Relaxed structures from a DFT study of a Si dangling bond (backed by three O) near the interface of SiO2 on Si0.75Ge0.25(001) strained to Si

They can include metastable forms and reference structures, such as a clean host or a free molecule. Learned potentials proposed many of the starting structures, and made any amorphous part.

A reaction's end (Ge20H8O69SSi113), relaxed in r2SCAN:
211
Lattice="10.8886 0 0 0 10.8886 0 0.5327 0.1803 30.2467" pbc="T T T"
O 2.806 8.187 0.157
O 8.321 2.692 0.256
Si 4.387 4.103 0.639
Si 1.647 7.092 0.598
Si 3.929 9.307 0.631
Si 1.266 1.258 0.704
Si 7.241 1.554 0.776
Si 9.433 3.768 0.838
Si 7.435 7.364 0.776
Si 9.111 9.095 0.777
Si 2.803 5.409 1.851
Si 2.819 0.031 1.967
Si 8.312 5.511 1.973
Si 0.084 8.194 1.966
Si 5.567 8.195 1.952
Si 5.669 2.76 2.055
Si 8.275 10.845 2.12
Si 0.044 2.6 2.174
Si 4.204 1.394 3.327
Si 1.492 4.064 3.32
Si 4.192 6.768 3.265
Si 1.461 9.546 3.341
Si 6.988 4.141 3.399
Si 9.691 6.797 3.378
Si 6.835 9.543 3.422
Si 9.61 1.276 3.524
Si 2.868 2.755 4.711
Ge 5.527 5.441 4.746
Si 2.86 8.167 4.656
Si 8.289 8.18 4.713
Si 8.304 2.752 4.782
Ge 0.132 5.405 4.762
Ge 0.12 10.815 4.842
Ge 5.494 10.906 4.797
Ge 1.528 6.829 6.131
Ge 6.938 6.834 6.147
Si 4.143 9.495 6.145
Ge 1.514 1.391 6.152
Ge 6.923 1.405 6.177
Si 4.184 4.073 6.156
Si 9.654 4.056 6.182
Si 9.604 9.472 6.19
Si 2.864 5.443 7.54
Si 8.297 5.427 7.524
Si 5.538 8.19 7.528
Si 10.998 8.15 7.532
Si 2.837 10.871 7.535
Si 8.287 10.882 7.545
Si 11.01 2.722 7.557
Si 5.542 2.755 7.55
Si 4.18 1.379 8.872
Si 9.633 1.367 8.916
Si 1.509 4.066 8.893
Si 6.943 4.082 8.901
Si 4.2 6.827 8.909
Si 9.646 6.789 8.883
Si 1.47 9.512 8.889
Si 6.911 9.532 8.894
Si 8.291 8.162 10.221
Si 2.878 2.738 10.271
Si 8.296 2.745 10.291
Ge 5.569 5.438 10.292
Ge 11 5.402 10.27
Si 2.847 8.199 10.273
Ge 5.522 10.91 10.268
Ge 10.99 10.859 10.298
Si 9.591 9.473 11.648
Ge 1.528 1.371 11.681
Ge 6.89 1.415 11.702
Si 4.216 4.067 11.694
Si 9.652 4.063 11.702
Ge 1.511 6.792 11.671
Ge 6.973 6.832 11.698
Si 4.162 9.569 11.679
Si 11.032 2.72 13.048
Si 10.936 8.104 13.006
Si 5.555 8.243 12.994
Si 8.223 10.827 12.991
Si 2.909 5.434 13.066
Si 8.335 5.432 13.095
Si 2.857 10.905 13.133
Si 5.536 2.781 13.16
Si 9.603 1.293 14.259
Si 1.417 9.434 14.314
Si 1.548 4.06 14.404
Si 4.266 6.893 14.364
Si 6.876 9.534 14.431
Si 6.977 4.133 14.501
Si 9.649 6.801 14.497
Si 4.184 1.419 14.559
Si 10.899 10.755 15.589
Si 8.37 2.655 15.713
Si 2.805 8.163 15.697
Ge 11.09 5.412 15.82
Ge 5.773 5.747 15.825
Si 8.276 8.226 15.796
Si 3.022 2.978 15.932
Ge 5.578 10.923 15.915
O 1.079 0.883 16.309
Si 10.082 3.615 16.987
Si 4.21 4.609 17.056
Si 1.819 6.578 17.118
Si 3.958 9.608 17.098
Si 9.42 9.761 17.095
Si 7.298 1.167 17.17
Si 0.821 2.007 17.449
O 2.326 2.631 17.438
Ge 6.951 7.174 17.482
O 3.035 5.609 17.642
O 8.377 10.912 17.656
H 3.031 10.525 17.818
O 5.032 3.971 18.306
H 9.665 3.983 18.352
O 1.117 7.222 18.438
O 10.003 8.973 18.413
O 6.811 2.01 18.484
Si 5.367 8.563 18.591
O 0.342 1.221 18.781
Si 6.324 3.428 19.099
O 7.561 4.487 19.121
O 9.604 6.428 19.188
Si 10.645 7.683 19.166
Si 8.021 6.036 19.368
O 5.996 9.866 19.399
O 4.807 7.547 19.764
Si 10.941 1.279 20.367
O 5.822 3.214 20.603
O 9.35 1.249 20.729
O 11.059 8.158 20.658
O 4.686 0.864 20.849
O 0.692 2.657 20.885
Si 5.669 10.476 20.869
O 7.753 6.33 20.957
O 0.689 10.81 21.006
O 3.256 3.006 21.302
Si 4.722 2.376 21.438
Si 4.613 7.731 21.369
O 7.036 11 21.525
O 1.626 5.055 21.593
Si 10.897 9.46 21.603
O 3.086 7.344 21.734
O 4.985 9.272 21.724
Si 8.593 0.296 21.813
Si 1.774 3.432 21.793
O 9.306 9.731 21.775
O 5.564 6.753 22.228
Si 7.047 6.143 22.409
Si 2.366 6.142 22.541
O 6.995 4.588 22.881
O 5.279 2.504 22.959
O 0.672 9.191 23.04
O 8.756 0.935 23.282
O 1.415 2.996 23.308
O 3.491 5.282 23.332
O 7.786 6.983 23.583
S 3.119 10.912 23.592
O 1.387 6.758 23.663
Si 6.229 3.5 23.816
H 1.858 3.427 24.048
H 2.119 0.775 24.076
Si 0.679 8.097 24.225
H 4.04 0.709 24.287
O 10.07 7.701 24.617
Si 8.099 1.197 24.726
O 7.239 2.569 24.667
O 5.321 4.315 24.884
Si 3.928 5.119 24.87
Si 8.595 7.21 24.965
O 7.169 10.808 25.149
O 2.727 4.233 25.527
O 1.405 8.7 25.517
O 4.086 6.561 25.562
O 9.33 1.412 25.753
O 8.667 5.794 25.77
O 7.938 8.367 25.9
O 5.417 8.844 25.985
Si 6.872 9.561 26.158
O 0.764 2.682 26.377
H 2.856 10.633 26.405
Si 4.549 7.646 26.672
Si 2.036 3.571 26.833
Si 2.145 9.412 26.767
Si 10.165 2.217 26.872
O 9.362 3.589 27.218
Si 8.965 5.167 27.234
O 3.231 8.32 27.329
O 3.133 2.622 27.538
O 5.303 4.152 27.658
O 6.935 10.193 27.656
O 1.632 4.769 27.827
O 5.437 6.83 27.766
O 10.189 6.018 27.902
O 1.024 9.832 27.865
O 5.37 1.448 27.981
O 10.376 1.167 28.096
O 7.621 5.33 28.111
Si 4.569 2.824 28.248
Si 6.034 5.439 28.349
Si 6.151 0.231 28.728
Si 0.575 5.527 28.784
Si 10.986 10.735 28.831
O 9.834 9.77 29.447
O 1.371 6.731 29.51
O 5.097 10.186 29.533
H 7.692 7.326 29.583
O 7.212 0.93 29.718
O 4.389 3.126 29.833
O 10.896 4.458 29.846
H 2.313 2.362 29.936
O 5.752 5.363 29.95
O 0.926 0.312 30.136

A reaction's end (Ge20H8O69SSi113), relaxed in r2SCAN:
211
Lattice="10.8886 0 0 0 10.8886 0 0.5327 0.1803 30.2467" pbc="T T T"
O 2.859 8.215 0.135
O 8.365 2.74 0.25
Si 4.42 4.145 0.635
Si 1.686 7.132 0.581
Si 3.996 9.316 0.643
Si 1.286 1.264 0.67
Si 9.154 9.116 0.745
Si 7.288 1.594 0.753
Si 9.48 3.806 0.839
Si 7.472 7.386 0.77
Si 2.827 5.436 1.842
Si 2.849 0.048 1.943
Si 5.706 2.79 2.039
Si 8.349 5.537 1.974
Si 0.12 8.223 1.956
Si 5.608 8.197 1.971
Si 8.307 10.866 2.091
Si 0.078 2.605 2.16
Si 4.234 1.417 3.305
Si 1.522 4.076 3.307
Si 4.22 6.777 3.27
Si 1.497 9.568 3.333
Si 7.023 4.159 3.396
Si 9.729 6.823 3.372
Si 6.876 9.565 3.413
Si 9.637 1.289 3.512
Si 2.899 2.77 4.701
Ge 5.555 5.448 4.746
Si 2.888 8.182 4.652
Si 8.323 8.2 4.71
Ge 5.521 0.036 4.781
Si 8.333 2.763 4.776
Ge 0.16 5.416 4.752
Ge 0.148 10.831 4.833
Ge 1.542 1.405 6.144
Ge 1.555 6.839 6.125
Ge 6.966 6.848 6.141
Si 4.173 9.511 6.136
Ge 6.949 1.417 6.17
Si 4.211 4.081 6.156
Si 9.682 4.067 6.176
Si 9.635 9.487 6.189
Si 5.567 2.76 7.55
Si 8.321 5.436 7.519
Si 2.888 5.452 7.537
Si 0.135 8.157 7.53
Si 5.562 8.201 7.523
Si 2.861 10.88 7.529
Si 8.311 10.892 7.542
Si 0.146 2.732 7.553
Si 4.203 1.384 8.871
Si 9.656 1.375 8.914
Si 1.531 4.074 8.892
Si 6.967 4.088 8.899
Si 4.223 6.836 8.906
Si 9.669 6.795 8.881
Si 1.496 9.518 8.886
Si 6.934 9.54 8.892
Si 8.31 8.165 10.219
Si 2.898 2.742 10.27
Si 8.316 2.749 10.292
Ge 5.588 5.443 10.29
Ge 11.019 5.405 10.272
Si 2.866 8.202 10.275
Ge 5.54 10.911 10.27
Ge 11.01 10.862 10.294
Si 9.61 9.473 11.645
Ge 1.548 1.373 11.679
Ge 6.906 1.417 11.703
Si 4.232 4.072 11.694
Si 9.671 4.064 11.707
Ge 1.527 6.793 11.675
Ge 6.991 6.833 11.698
Si 4.181 9.568 11.685
Si 10.947 8.102 13.01
Si 5.569 8.234 13.002
Si 8.237 10.822 12.987
Si 11.053 2.717 13.052
Si 2.923 5.431 13.072
Si 8.347 5.431 13.099
Si 2.871 10.904 13.136
Si 5.549 2.784 13.161
Si 9.62 1.284 14.252
Si 1.43 9.43 14.317
Si 1.567 4.055 14.416
Si 4.278 6.885 14.378
Si 6.895 9.524 14.431
Si 6.989 4.133 14.506
Si 9.658 6.797 14.506
Si 4.196 1.423 14.56
Si 10.905 10.745 15.592
Si 8.389 2.648 15.702
Si 2.813 8.158 15.705
Ge 11.1 5.406 15.827
Ge 5.777 5.733 15.848
Si 8.28 8.212 15.815
Ge 5.595 10.922 15.897
Si 3.034 2.969 15.955
O 1.078 0.888 16.301
Si 10.085 3.61 16.995
Si 4.214 4.599 17.092
Si 1.82 6.576 17.132
Si 3.968 9.625 17.081
Si 9.427 9.75 17.106
Si 7.311 1.161 17.151
Si 0.819 1.994 17.457
O 2.326 2.615 17.455
Ge 6.941 7.171 17.509
O 3.033 5.604 17.657
O 8.379 10.903 17.655
H 3.041 10.55 17.791
O 6.811 2.014 18.449
O 5.021 3.983 18.365
H 9.64 3.981 18.35
O 9.999 8.967 18.434
O 1.107 7.213 18.451
Si 5.334 8.565 18.597
O 0.336 1.18 18.773
Si 6.319 3.4 19.123
O 7.543 4.473 19.185
O 9.591 6.415 19.201
Si 10.634 7.669 19.184
Si 8.01 6.027 19.401
O 5.947 9.834 19.465
O 4.695 7.539 19.716
Si 10.915 1.204 20.356
O 5.836 3.078 20.615
O 9.32 1.134 20.693
O 11.037 8.124 20.684
O 0.645 2.574 20.914
O 4.645 0.755 21.029
O 7.756 6.342 20.992
Si 5.638 10.376 20.967
O 0.702 10.758 21.001
O 3.243 2.928 21.223
Si 4.519 7.645 21.327
Si 4.704 2.313 21.469
O 1.585 4.931 21.599
Si 10.933 9.421 21.646
O 7.033 10.861 21.599
O 2.992 7.258 21.693
Si 8.59 0.24 21.846
Si 1.775 3.316 21.785
O 4.928 9.154 21.772
O 9.355 9.704 21.903
O 5.461 6.597 22.103
Si 6.96 6.087 22.39
Si 2.307 6.048 22.519
O 6.969 4.524 22.836
O 5.183 2.514 23.006
O 0.782 9.135 23.051
O 8.747 1.002 23.256
O 1.537 2.807 23.301
O 3.46 5.243 23.321
O 1.295 6.631 23.625
O 7.53 6.948 23.639
Si 6.185 3.495 23.824
H 1.981 3.248 24.035
Si 0.575 7.97 24.155
O 9.904 7.663 24.286
Si 8.102 1.231 24.714
O 7.195 2.57 24.678
H 1.763 0.355 24.783
O 5.329 4.379 24.879
Si 3.912 5.143 24.859
Si 8.509 7.199 24.902
O 7.22 10.809 25.122
S 2.912 10.88 25.38
O 2.736 4.244 25.531
O 4.044 6.611 25.514
O 1.13 8.402 25.597
O 9.338 1.483 25.729
O 8.707 5.816 25.737
O 7.976 8.377 25.889
O 5.459 8.856 25.958
Si 6.909 9.577 26.139
O 0.75 2.745 26.42
Si 4.521 7.701 26.617
Si 2 9.369 26.559
Si 2.041 3.618 26.849
Si 10.144 2.276 26.879
O 9.326 3.638 27.234
Si 8.958 5.224 27.225
O 3.206 8.467 27.198
O 3.141 2.692 27.577
O 6.971 10.228 27.626
O 5.324 4.181 27.653
O 0.99 9.948 27.69
O 1.646 4.847 27.81
O 5.341 6.866 27.753
O 10.182 6.06 27.914
O 5.397 1.476 27.999
O 10.325 1.213 28.096
O 7.595 5.446 28.058
H 3.052 0.504 28.274
Si 4.595 2.857 28.256
Si 6.009 5.499 28.326
Si 6.216 0.265 28.72
H 3.186 10.842 28.748
Si 0.588 5.587 28.777
Si 10.99 10.774 28.767
O 9.891 9.758 29.404
O 1.389 6.798 29.493
H 7.711 7.346 29.583
O 5.248 10.178 29.58
O 7.297 0.989 29.669
O 4.427 3.157 29.842
H 2.342 2.399 29.939
O 10.942 4.513 29.852
O 5.757 5.416 29.933
O 0.947 0.338 30.069

A reaction's end (Ge20H8O69SSi113), relaxed in r2SCAN:
211
Lattice="10.8886 0 0 0 10.8886 0 0.5327 0.1803 30.2467" pbc="T T T"
O 2.805 8.187 0.156
O 8.323 2.693 0.255
Si 4.386 4.104 0.646
Si 1.645 7.092 0.595
Si 3.929 9.307 0.63
Si 1.266 1.263 0.71
Si 7.243 1.555 0.775
Si 9.435 3.77 0.835
Si 7.435 7.365 0.773
Si 9.113 9.095 0.772
Si 2.801 5.41 1.852
Si 2.819 0.031 1.967
Si 8.313 5.513 1.969
Si 0.084 8.195 1.965
Si 5.568 8.196 1.951
Si 5.671 2.76 2.057
Si 8.277 10.845 2.117
Si 0.045 2.606 2.177
Si 4.205 1.395 3.327
Si 1.492 4.067 3.324
Si 4.193 6.769 3.264
Si 1.462 9.546 3.34
Si 6.991 4.143 3.399
Si 9.691 6.798 3.377
Si 6.836 9.544 3.419
Si 9.611 1.276 3.523
Si 2.869 2.755 4.711
Ge 5.528 5.442 4.744
Si 2.861 8.168 4.655
Si 8.289 8.181 4.711
Si 8.306 2.752 4.781
Ge 0.132 5.407 4.764
Ge 0.121 10.816 4.841
Ge 5.496 10.907 4.796
Ge 1.529 6.831 6.131
Ge 6.938 6.835 6.146
Si 4.144 9.495 6.144
Ge 1.515 1.391 6.151
Ge 6.924 1.406 6.176
Si 4.185 4.074 6.155
Si 9.655 4.056 6.182
Si 9.604 9.473 6.188
Si 5.544 2.756 7.549
Si 2.865 5.444 7.539
Si 8.298 5.428 7.523
Si 5.538 8.191 7.527
Si 10.998 8.152 7.531
Si 2.838 10.871 7.535
Si 8.288 10.883 7.544
Si 11.011 2.722 7.557
Si 4.181 1.38 8.871
Si 9.634 1.366 8.916
Si 1.51 4.067 8.892
Si 6.944 4.082 8.9
Si 4.201 6.827 8.909
Si 9.647 6.79 8.881
Si 1.471 9.513 8.888
Si 6.912 9.533 8.893
Si 8.292 8.162 10.22
Si 2.879 2.738 10.27
Si 8.296 2.745 10.29
Ge 5.569 5.438 10.292
Ge 11.001 5.403 10.269
Si 2.847 8.2 10.272
Ge 5.523 10.911 10.267
Ge 10.991 10.859 10.297
Si 9.592 9.472 11.648
Ge 1.53 1.372 11.679
Ge 6.891 1.415 11.702
Si 4.216 4.067 11.694
Si 9.653 4.064 11.7
Ge 1.512 6.792 11.67
Ge 6.974 6.832 11.697
Si 4.162 9.569 11.677
Si 11.034 2.72 13.046
Si 10.937 8.102 13.006
Si 5.555 8.243 12.992
Si 8.224 10.827 12.99
Si 2.909 5.433 13.066
Si 8.335 5.431 13.094
Si 2.858 10.905 13.132
Si 5.537 2.782 13.16
Si 9.606 1.293 14.256
Si 1.417 9.434 14.312
Si 1.549 4.059 14.403
Si 4.266 6.893 14.363
Si 6.876 9.533 14.429
Si 6.979 4.135 14.501
Si 9.649 6.798 14.498
Si 4.185 1.419 14.558
Si 10.9 10.755 15.587
Si 8.373 2.655 15.71
Si 2.805 8.162 15.695
Ge 11.089 5.408 15.822
Ge 5.773 5.75 15.826
Si 8.275 8.224 15.794
Si 3.022 2.976 15.931
Ge 5.578 10.922 15.912
O 1.079 0.878 16.314
Si 10.084 3.61 16.991
Si 4.21 4.609 17.055
Si 1.819 6.577 17.116
Si 3.956 9.609 17.096
Si 9.419 9.759 17.089
Si 7.299 1.165 17.163
O 2.328 2.629 17.438
Si 0.824 2.002 17.454
Ge 6.949 7.18 17.484
O 3.035 5.609 17.641
O 8.376 10.91 17.652
H 3.029 10.527 17.814
O 5.032 3.972 18.305
H 9.664 3.978 18.355
O 1.119 7.223 18.436
O 10.003 8.973 18.407
O 6.813 2.011 18.475
Si 5.364 8.569 18.594
O 0.354 1.215 18.791
Si 6.327 3.428 19.092
O 7.56 4.489 19.119
O 9.604 6.426 19.181
Si 10.644 7.682 19.161
Si 8.021 6.039 19.367
O 5.979 9.875 19.407
O 4.808 7.547 19.765
Si 10.938 1.274 20.374
O 5.829 3.202 20.594
O 9.346 1.242 20.723
O 11.054 8.157 20.652
O 4.664 0.862 20.887
O 0.689 2.649 20.898
Si 5.656 10.478 20.881
O 7.756 6.338 20.955
O 0.686 10.806 21.025
O 3.256 3.004 21.295
Si 4.729 2.388 21.449
Si 4.608 7.725 21.369
O 7.025 11.003 21.529
O 1.616 5.041 21.625
Si 10.879 9.449 21.607
O 3.084 7.324 21.729
O 4.952 9.276 21.723
Si 8.585 0.295 21.81
Si 1.777 3.419 21.805
O 9.288 9.725 21.76
O 5.572 6.762 22.23
Si 7.055 6.151 22.411
H 2.836 10.828 22.496
Si 2.372 6.131 22.558
O 7.01 4.598 22.883
O 5.283 2.54 22.959
O 0.637 9.168 23.044
O 8.76 0.931 23.277
O 1.447 2.943 23.313
O 3.506 5.274 23.339
O 7.792 6.995 23.583
O 1.408 6.757 23.685
Si 6.242 3.513 23.823
S 3.295 10.874 23.753
H 1.917 3.345 24.053
H 2.211 0.663 24.161
Si 0.677 8.087 24.237
O 10.08 7.665 24.64
Si 8.104 1.198 24.723
O 7.254 2.574 24.663
O 5.348 4.337 24.895
Si 3.941 5.116 24.879
Si 8.593 7.204 24.975
O 7.184 10.806 25.15
O 2.748 4.217 25.531
O 1.391 8.706 25.529
O 4.078 6.561 25.57
O 9.339 1.413 25.746
O 8.641 5.787 25.777
O 7.946 8.37 25.905
O 5.426 8.838 25.982
Si 6.877 9.563 26.157
O 0.766 2.684 26.377
H 2.862 10.636 26.381
Si 4.554 7.647 26.672
Si 2.038 3.571 26.835
Si 2.15 9.418 26.765
Si 10.167 2.217 26.869
O 9.359 3.586 27.219
Si 8.955 5.161 27.239
O 3.24 8.334 27.328
O 3.122 2.621 27.559
O 5.291 4.154 27.665
O 6.933 10.195 27.655
O 1.629 4.78 27.815
O 5.438 6.83 27.769
O 10.18 6.016 27.903
O 1.049 9.856 27.873
O 5.367 1.449 27.987
O 10.375 1.169 28.095
O 7.616 5.319 28.124
Si 4.563 2.823 28.257
Si 6.028 5.438 28.354
Si 6.151 0.232 28.728
Si 0.572 5.528 28.779
Si 10.99 10.742 28.834
O 9.843 9.764 29.441
O 1.367 6.733 29.508
O 5.097 10.185 29.534
H 7.69 7.326 29.581
O 7.213 0.929 29.718
O 4.39 3.123 29.843
O 10.9 4.456 29.842
H 2.313 2.363 29.938
O 5.744 5.367 29.956
O 0.913 0.323 30.149

A reaction's end (Ge20H8O69SSi113), relaxed in r2SCAN:
211
Lattice="10.8886 0 0 0 10.8886 0 0.5327 0.1803 30.2467" pbc="T T T"
O 2.824 8.207 0.147
O 8.349 2.712 0.237
Si 4.427 4.134 0.642
Si 1.667 7.112 0.597
Si 3.946 9.332 0.618
Si 1.325 1.333 0.747
Si 7.264 1.569 0.741
Si 7.492 7.402 0.749
Si 9.468 3.775 0.833
Si 9.194 9.131 0.759
Si 2.825 5.423 1.845
Si 5.602 8.214 1.925
Si 2.852 0.051 1.98
Si 5.711 2.782 2.048
Si 8.351 5.536 1.952
Si 0.127 8.215 1.985
Si 8.306 10.865 2.092
Si 0.051 2.616 2.207
Si 4.224 6.786 3.25
Si 4.243 1.417 3.326
Si 1.516 4.083 3.326
Si 7.029 4.162 3.391
Si 9.72 6.812 3.377
Si 1.497 9.567 3.355
Si 6.868 9.558 3.401
Si 9.618 1.282 3.534
Si 2.895 2.768 4.71
Ge 5.553 5.453 4.735
Si 2.895 8.179 4.656
Si 8.312 8.193 4.707
Ge 5.53 0.03 4.789
Si 8.325 2.767 4.788
Ge 0.157 5.42 4.767
Ge 0.139 10.826 4.847
Ge 1.555 6.844 6.132
Ge 6.959 6.846 6.142
Si 4.174 9.508 6.141
Ge 1.536 1.403 6.151
Ge 6.945 1.417 6.181
Si 4.209 4.087 6.154
Si 9.679 4.067 6.185
Si 9.624 9.48 6.192
Si 8.316 5.436 7.523
Si 2.885 5.452 7.541
Si 5.559 8.198 7.528
Si 11.018 8.157 7.534
Si 2.858 10.878 7.532
Si 8.307 10.891 7.548
Si 0.143 2.73 7.561
Si 5.559 2.762 7.552
Si 4.196 1.385 8.873
Si 9.652 1.373 8.919
Si 1.529 4.074 8.896
Si 6.962 4.088 8.902
Si 4.219 6.835 8.911
Si 9.665 6.794 8.884
Si 1.49 9.519 8.889
Si 6.93 9.539 8.896
Si 8.306 8.164 10.222
Si 2.893 2.741 10.274
Si 8.31 2.748 10.294
Ge 5.583 5.441 10.294
Ge 11.014 5.404 10.273
Si 2.86 8.202 10.277
Ge 5.534 10.911 10.271
Ge 11.007 10.862 10.299
Si 9.606 9.474 11.649
Ge 1.543 1.373 11.684
Ge 6.9 1.417 11.704
Si 4.228 4.07 11.697
Si 9.666 4.064 11.708
Ge 1.522 6.793 11.676
Ge 6.987 6.833 11.7
Si 4.175 9.568 11.685
Si 10.943 8.101 13.011
Si 5.563 8.235 13
Si 8.231 10.823 12.989
Si 11.046 2.717 13.054
Si 2.917 5.431 13.072
Si 8.343 5.431 13.1
Si 2.866 10.904 13.138
Si 5.544 2.781 13.165
Si 9.612 1.287 14.255
Si 1.425 9.429 14.317
Si 1.561 4.056 14.415
Si 4.273 6.885 14.375
Si 6.886 9.526 14.431
Si 6.984 4.133 14.507
Si 9.653 6.798 14.505
Si 4.19 1.419 14.564
Si 10.9 10.747 15.589
Si 8.38 2.649 15.707
Si 2.808 8.157 15.704
Ge 11.095 5.408 15.825
Ge 5.771 5.735 15.845
Si 8.274 8.216 15.81
Ge 5.585 10.915 15.906
Si 3.029 2.969 15.952
O 1.078 0.888 16.296
Si 10.082 3.612 16.99
Si 4.209 4.599 17.088
Si 1.817 6.574 17.129
Si 3.96 9.613 17.094
Si 9.422 9.753 17.102
Si 7.302 1.157 17.154
Si 0.814 1.997 17.449
O 2.321 2.616 17.453
Ge 6.936 7.175 17.502
O 3.031 5.605 17.656
O 8.372 10.902 17.656
H 3.031 10.539 17.801
O 5.016 3.977 18.359
H 9.652 3.979 18.351
O 1.108 7.217 18.446
O 9.996 8.967 18.427
O 6.799 2.003 18.456
Si 5.333 8.56 18.614
O 11.206 1.186 18.761
Si 6.316 3.4 19.116
O 7.546 4.466 19.154
O 9.593 6.416 19.19
Si 10.634 7.672 19.177
Si 8.01 6.022 19.372
O 5.934 9.844 19.468
O 4.728 7.534 19.755
Si 10.919 1.228 20.348
O 5.837 3.098 20.614
O 9.328 1.163 20.708
O 11.04 8.137 20.673
O 0.659 2.608 20.873
O 4.645 0.777 21.037
O 7.737 6.334 20.955
Si 5.64 10.396 20.967
O 0.707 10.778 20.982
O 3.248 2.959 21.241
Si 4.545 7.658 21.365
Si 4.707 2.337 21.474
O 1.585 4.965 21.609
Si 10.942 9.44 21.627
O 7.041 10.877 21.585
O 3.02 7.271 21.735
Si 8.597 0.253 21.846
Si 1.768 3.345 21.78
O 4.93 9.183 21.79
O 9.364 9.717 21.892
O 5.498 6.64 22.17
Si 6.999 6.091 22.383
Si 2.31 6.065 22.548
O 6.986 4.529 22.83
O 5.194 2.526 23.01
O 0.807 9.156 23.023
O 8.738 0.993 23.267
O 1.483 2.826 23.279
O 3.45 5.238 23.347
O 7.671 6.936 23.584
O 1.304 6.67 23.653
Si 6.202 3.506 23.824
H 1.978 3.166 24.03
Si 0.631 8.04 24.177
O 9.971 7.759 24.43
H 3.332 10.341 24.499
Si 8.088 1.223 24.721
O 7.207 2.58 24.681
O 5.354 4.399 24.877
Si 3.915 5.12 24.88
Si 8.547 7.217 24.912
O 7.171 10.819 25.117
S 2.969 0.212 25.547
O 1.294 8.543 25.549
O 2.775 4.179 25.553
O 4.011 6.582 25.552
O 9.316 1.439 25.75
O 8.734 5.834 25.75
O 7.886 8.365 25.842
O 5.407 8.837 25.905
Si 6.845 9.574 26.112
O 0.73 2.749 26.404
Si 4.515 7.685 26.628
Si 2.12 9.464 26.592
Si 10.136 2.259 26.87
Si 2.026 3.597 26.86
H 10.168 8.589 26.892
O 9.3 3.612 27.212
Si 8.941 5.196 27.226
O 3.229 8.456 27.246
H 9.837 8.488 27.543
O 3.074 2.653 27.647
O 5.237 4.197 27.647
O 6.896 10.199 27.616
O 1.633 4.853 27.79
O 5.363 6.875 27.756
O 1.183 10.091 27.75
O 5.374 1.489 27.963
O 7.562 5.393 28.035
O 10.146 6.002 27.974
O 10.342 1.225 28.107
Si 4.556 2.849 28.261
Si 5.983 5.484 28.321
Si 6.148 0.26 28.698
Si 0.579 5.544 28.797
Si 11.082 10.839 28.795
O 10.012 9.798 29.44
O 1.358 6.763 29.523
O 5.099 10.229 29.525
H 7.747 7.346 29.558
O 7.234 0.945 29.68
O 4.468 3.128 29.854
O 10.974 4.436 29.859
O 5.75 5.408 29.931
O 1.038 0.437 30.073
H 2.399 2.521 30.084
